DFT results

With PBEsol on rescaled r2SCAN geometries, we obtain for cleavage through a sheet of Pd on Ir sites in the (111) plane of Ir [Fm-3m] (3.91 Pd per nm² or 1 per 4 primitive cells of the plane, neutral cell, cut between atomic planes 2.22 Å apart) (remark: not checked against measurements) a relaxed work of separation W_sep (both surfaces combined) of 5.00 J m-2.